formula	symmetry	system	theory	result
Mg3HgTe4	R3m, #160	-	HSE06	calculated Eg (direct) 1.49 eV
CaRh6B4	P6/mmm, #191	-	r²SCAN, quasi-harmonic to first order	direction-averaged linear expansion coefficient αL(300 K) computed with the r2SCAN functional 7.4 ppm/°C; average linear thermal expansion coefficient from 300 to 1000 K calculated with r2SCAN 8.65 ppm/°C; mode-averaged Grüneisen parameter at 300 K calculated with the r²SCAN functional 1.69; thermal pressure coefficient αK_T at 300 K calculated with r²SCAN 4.26 MPa/K
Mg2CdIn5	Pbam	-	r²SCAN	calculated electronic band gap 0.00 eV
Cd2ZnSe2S	Imm2, #44	-	at 0 K, r²SCAN	largest clamped electro-optic coefficient 4.01 pm/V; maximum clamped electro-optic figure of merit n³r/ε (ε along the field) 6.43 pm/V; max. n³r^S 62.8 pm/V
PuSbTe	P4/nmm, #129	-	Meep, on r²SCAN	wire-grid polarisation extinction ratio for 365 nm light 25.2 dB; wire grid polarizer transmission (365 nm) 66 %
stannite CuZn2InS4	I-42m	-	r²SCAN, of the electrons alone, at long wavelengths	Δn 0.027; optical index n 2.564
VMo7	P4/mmm, #123	-	r²SCAN	theoretical density 9.78 g/cc; energy above the lowest-energy combination of other phases 1 meV per atom; cohesive energy per atom 5.55 eV atom⁻¹; DOS(EF) 0.48 per eV per atom
Y3GaO6	Cmc21, #36	-	Boltzmann equation in r²SCAN	r2SCAN BTE coherent share of κ_lat at 300 K 7.74 %; r2SCAN Boltzmann-transport lattice thermal conductivity anisotropy (highest/lowest direction) at 300 K 1.66; minimum principal component of κph(300 K) from the BTE at the r²SCAN level 4.37 W/(m K); mean relative phonon linewidth at 300 K (r2SCAN) 1.8 %; orientationally averaged κ_lat at 300 K from r2SCAN 5.73 W/(m K)
wurtsalt ZnZrN2	P3m1	temperature: 300	Boltzmann equation in the hybrid HSE06	average lattice thermal conductivity at 300 K from the Boltzmann transport equation (HSE06) 9.25 W/(m K); lowest principal lattice thermal conductivity (LTC) at 300 K from an HSE06 phonon BTE calculation 8.90 W/(m K); max-to-min anisotropy ratio of the phonon thermal conductivity at 300 K from HSE06 BTE calculations 1.06; average phonon linewidth as a percentage of frequency at 300 K from a BTE calculation at the HSE06 level 2.99 %; κC/(κP + κC) at 300 K (phonon BTE, HSE06) 2.48 %
Na2PtO2	Immm, #71	-	r²SCAN	theoretical density 6.71 g/cc; energy above the lowest-energy combination of other phases -30 meV per atom; cohesive energy per atom 3.95 eV atom⁻¹
Sr2CaLa2Ti3O12	P1, #1	(010) slab	r²SCAN	surface energy γ 1.07 J/m^2
Sr4As2O	I4/mmm, #139	-	HSE06	formation energy per atom -1.72 eV atom⁻¹
KCuS	Pnma, #62	(101) slab	r²SCAN	surface energy γ 0.27 J/m^2
TaFe4Ir	P3m1, #156	-	r²SCAN	calculated electronic band gap 0.00 eV
HgPb2Sb2	R-3m	-	vdW-DF3-opt2	average volume per atom 30.5 Å³/atom
NdSb2 (neodymium diantimonide)	Cmce, #64	-	r²SCAN+rVV10	formation energy per atom -0.97 eV atom⁻¹